crystal & system & theory & remark & d(C–Cr) [angstrom] & adsorbate–surface C–Ni bond length [angstrom] & shortest C–Al bond length to the surface [angstrom] & longest adsorbate–surface C–Al bond [angstrom] & Δz above the uppermost heavy atom of the adsorbate-free surface [angstrom] \\
\hline
bare NiAl (110) substrate & C atom (in C5CrO5; bonded to Cr, and to 2 Ni and 2 Al of the surface) of reacted Cr(CO)6 (split into C5CrO5 (on Al and Ni) and CO (on Ni)), coverage 1.08 per nm² & r²SCAN+rVV10 & other products may be lower & 2.12 & 1.86 & 2.06 & 2.09 & 0.6 \\